DFT results

Task: estimate the r2SCAN result for Mg31Ru32GeP32 in Cm.
Answer: energy of formation -0.68 eV per atom

Task: estimate the r2SCAN result for Zr30Sn18Si5Sb in R-3m.
Answer: density 7.35 g/cm³, energy above competing phases 2 meV/atom, cohesive energy 5.49 eV/atom and states at Fermi level 0.46 per eV per atom

Task: estimate the r2SCAN result for Ge3Lu5 in P63/mcm.
Answer: elongation of the equilibrium shape 1, flatness of the equilibrium shape 1.22, share of the equilibrium shape on its main form of face 34 %, mean surface energy of the equilibrium shape 1.44 J/m², formation energy of a 5 nm particle -0.618 eV per atom and sphericity of the equilibrium shape 0.97

Task: estimate the r2SCAN+rVV10 result for GaSe2 in C2/m.
Answer: shear modulus 20 GPa and Young's modulus 50 GPa